Simulation summary

| compound | symmetry | case | functional | result | lab value |
|---|---|---|---|---|---|
| NaLi2TlCd4Co2S8 | P-3m1 | - | r²SCAN | calculated density 4.47 g/cc; energy relative to the most stable decomposition products 80 meV/atom; cohesive energy per atom 3.23 eV atom⁻¹ | - |
| Bi2Sc4Se9 | C2/m | - | r2SCAN+rVV10 | calculated density 5.38 g/cc; cohesive energy per atom 4.49 eV atom⁻¹ | - |
| MnGa2Si3 | C2/m | - | r²SCAN | calculated density 4.42 g/cc; energy relative to the most stable decomposition products 84 meV/atom; cohesive energy per atom 3.85 eV atom⁻¹; electronic density of states at the Fermi level N(EF) 0.23 per eV per atom | - |
| 2M-WS2 | - | non-spin-polarized | r2SCAN+rVV10 | calculated density 7.49 g/cc; cohesive energy per atom 5.59 eV atom⁻¹; electronic density of states at the Fermi level N(EF) 0.318 per eV per atom | WS2 (P63/mmc): cohesive energy 5.78 eV per atom; WS2 (tungstenite, hexagonal, P63/mmc): density 7.5 g/cm³ (283 K) |
| Ir2Si3 | P21/m | - | r²SCAN | calculated density 10.72 g/cc; energy relative to the most stable decomposition products 74 meV/atom; cohesive energy per atom 6.26 eV atom⁻¹; electronic density of states at the Fermi level N(EF) 0.14 per eV per atom | - |
| Fe8Ge2Si9 | P-4c2 | - | r²SCAN | calculated density 5.84 g/cc; energy relative to the most stable decomposition products 217 meV/atom; cohesive energy per atom 4.61 eV atom⁻¹ | - |
| CaSn8 | P-3m1 | - | r²SCAN | calculated density 5.41 g/cc; energy relative to the most stable decomposition products 45 meV/atom; cohesive energy per atom 3.27 eV atom⁻¹; electronic density of states at the Fermi level N(EF) 0.07 per eV per atom | - |
| Ti3CdC2 MAX phase | - | - | r²SCAN | calculated density 5.81 g/cc; energy relative to the most stable decomposition products -8 meV/atom; cohesive energy per atom 5.84 eV atom⁻¹; electronic density of states at the Fermi level N(EF) 0.34 per eV per atom | - |
| ScInSe3 | P21/m | - | r2SCAN+rVV10 | calculated density 5.05 g/cc; energy relative to the most stable decomposition products 12 meV/atom; cohesive energy per atom 4.31 eV atom⁻¹ | - |
| SrMo2O5 | P3m1 | - | r²SCAN | calculated density 5.96 g/cc; energy relative to the most stable decomposition products 96 meV/atom; cohesive energy per atom 5.82 eV atom⁻¹; electronic density of states at the Fermi level N(EF) 0.06 per eV per atom | - |
| Ba4Mo2ReO12 | R-3m | - | r2SCAN+U | calculated density 6.78 g/cc | - |
| V2MoO8 | Pmn21 | non-spin-polarized | r2SCAN+rVV10 | calculated density 3.81 g/cc; cohesive energy per atom 5.84 eV atom⁻¹ | - |
| Co5Al2Te3 | P4/nmm | - | r2SCAN+rVV10 | calculated density 6.83 g/cc; energy relative to the most stable decomposition products 138 meV/atom; cohesive energy per atom 4.16 eV atom⁻¹; electronic density of states at the Fermi level N(EF) 0.49 per eV per atom | - |
| RhZn3As3 | Pca21 | - | r2SCAN+rVV10 | calculated density 7.00 g/cc; energy relative to the most stable decomposition products 183 meV/atom; cohesive energy per atom 3.03 eV atom⁻¹; electronic density of states at the Fermi level N(EF) 0.18 per eV per atom | - |
| RuIrO3 | Pm | - | r²SCAN | calculated density 10.29 g/cc; energy relative to the most stable decomposition products 84 meV/atom; cohesive energy per atom 5.31 eV atom⁻¹; electronic density of states at the Fermi level N(EF) 0.44 per eV per atom | - |
| LaGa3O3 | R3m | - | r²SCAN | calculated density 5.52 g/cc; energy relative to the most stable decomposition products 252 meV/atom; cohesive energy per atom 4.86 eV atom⁻¹; electronic density of states at the Fermi level N(EF) 0.10 per eV per atom | - |